First-principles data

When O2 adsorbed on bare Ir(111) (coverage 0.98 per nm², intact) is calculated with r2SCAN+rVV10, the length of the shortest adsorbate-to-surface O-Ir bond is 1.96 Å and the largest change in O-O bond length on adsorption is 0.184 Å.